DFT results

Formula; Symmetry; System; Functional; DFT (RPBE) adsorption energy for H* [eV]
Ti2AlN; P63/mmc; (10-10) surface; RPBE; -0.649